DFT-PBEsol run on half-Heusler MgCuSn, neutral Mg-on-Sn antisite (MgSn), 24-atom supercell, referenced to the pure elements finished: formation energy = 0.85 eV